DFT results

formula & symmetry & theory & result \\
\hline
RbNa2H3 & Immm, No. 71 & DFT (r2SCAN) & E_f -0.26 eV per atom \\
La3Ag4Sn4 & Immm, No. 71 & DFT (r2SCAN) & mass per unit volume 7.87 g/cm³; formation energy ΔEcp relative to the most competing phases -36 meV/atom; energy of cohesion 3.95 eV per atom; DOS at the Fermi level 0.25 per eV per atom \\